Calculated properties

Compound & Space group & Case & Functional & Remark & Result \\
\hline
amorphous Ga-Zn oxide (Ga:Zn = 2:1) & - & O atom (bonded to 2 Ga and 1 Zn; 3.55 Å from the defect) at interstitial H (charge -1; as H on metal; nearest metals Ga at 1.6 Å, Ga at 2.5 Å, Zn at 2.6 Å, Ga at 2.9 Å and Ga at 3.1 Å) & LAK on r2SCAN geometries & such values missed their lab check; a learned potential made the glass; usually not the lowest form at this charge; the sign means little, as η is near 1 & NQCC C_Q for ¹⁷O 4.21 MHz \\
ordered Hf$_{0.5}$Zr$_{0.5}$O$_2$ & Pc & pair made of W substituting for Hf and Al substituting for Zr, polar orthorhombic phase, Hf and Zr in alternate (001) planes, charge -2, spin 3/2, about C1 symmetry, nucleus: Hf with 7 O at 2.05 to 2.23 Å, 3.44 Å from the atom with the most spin & HSE06 & - & net unpaired spin inside the atomic Voronoi polyhedron 0.007 electrons; d-projected spin magnetization within the atom's PAW sphere 0.006 electrons \\
N_O near the a-Al$_2$O$_3$/a-InGa$_3$Zn$_2$O$_8$ interface & - & 6.3 Å into the amorphous InGa3Zn2O8 from interface 1, at a site bonded to 1 Ga + 2 In + 1 Zn, Fermi level at the VBM of amorphous InGa3Zn2O8, against N2 molecules and O2 molecules & HISS & one site in one model; includes a wider rearrangement of the stack; a lower state of another sort isn't counted; not converged with the cell's size; an unsure charge correction; not checked against measurements & defect formation energy in charge state +4 -7.10 eV \\
bare cubic TaN(100), distorted & - & C atom (bonded to 2 H and 2 C; 2.7 Å above the adsorbate-free surface's top heavy atom) of intact adsorbed BuSH, coverage 0.65 per nm² & r2SCAN ΔSCF on r2SCAN+rVV10 geometries & its lab check passed, but had no case like this; the thin slab distorts; the surface is metastable, as it has a lower form; the slab is probably too thin, so it may be 0.4 eV off; the hole is probably overscreened in this small cell & C 1s binding energy (referenced to the Fermi level, calibrated to one measured line) 286.13 eV \\
hydroxylated bixbyite In2O3(111), with 3.4 bridging OH per nm² & - & C atom (in C12H33HfN4; bonded to 3 H and C; one of 4 alike) of reacted Hf(NEtMe)4 (turned into C12H33HfN4 (with H from the slab, on O)), coverage 0.56 per nm² & PBEsol ΔSCF on r2SCAN+rVV10 geometries & its lab check passed, but had no case like this; other products may be lower & C 1s BE (vs. E$_{vac}$ of the adsorbate-free surface, one-point calibration to experiment) 289.39 eV \\
tetragonal TiAl$_3$ & I4/mmm & He interstitial, lowest-energy site, He coordinated by 1 Ti and 4 Al & r2SCAN & rough, from a coarse k-mesh & defect relaxation volume 7.3 Å³ \\
initially clean Mo(100) surface with N at a coverage of 15.2 × 10¹⁴ cm⁻² & - & recoil ejection of MoN from the surface, MoN with its shared ligands kicked outward normal to the surface, its Mo bonded to 8 surface Mo and 3 surface N atoms, its N atoms making 2 bonds to surface Mo, Mo 1.07 Å under the uppermost atom, 0.79 nm², 0 K & r2SCAN & - & average QTAIM charge of the Mo atoms directly bonded to it before the impulse 0.93 e; average QTAIM charge of the N atoms directly bonded to it before the impulse -1.24 e \\
interstitial hydrogen near the interfaces of Si$_3$N$_4$ with the two polar faces of GaN & - & 2.5 Å inside GaN from interface 2, where its N face (000$\bar{1}$) meets Si$_3$N$_4$, charge +1 geometry bonded to 1 N, charge -1 geometry bonded to 2 Ga & TASK & one site in one model; the H stays a proton, with its electrons on the stack's own atoms; the same calculation in HSE06 missed its lab check & effective correlation energy U_eff at charge state 0 -1.03 eV \\